We ran HSE06 on tetragonal KRbH₂I₄ in I422, #97 and found that its calculated electronic band gap is 4.75 eV.
When Ba4Ge3O10 in I4/mmm (-1.5% uniaxial strain along [110]) is calculated with HSE06, the calculated electronic band gap is 2.16 eV.
When rhombohedral TlVF₆ in R3̄m, #166 (on the lattice of TlTaF6) is calculated with HSE06, the calculated electronic band gap is 4.23 eV.
When tetragonal AgZn₂InO₄ in I4̄2m, #121 (-2% uniaxial strain along [110]) is calculated with HSE06, the calculated electronic band gap is 1.18 eV.
When tetragonal Ba₂Sc₂O₅ in P4/mmm, #123 (at 6 GPa) is calculated with HSE06, the calculated electronic band gap is 3.01 eV.
When Ni2In3 in P-3m1 (+0.8% uniaxial strain along [11-20]) is calculated with mBEEF, the calculated electronic band gap is 0.00 eV.
When orthorhombic AlHBr in Immm, #71 is calculated with PBEsol, the calculated electronic band gap is 0.35 eV.
When orthorhombic HI (hydrogen iodide) in Cmc2₁, #36 (at 1 GPa) is calculated with DD-r2SCANH, the calculated electronic band gap is 5.13 eV.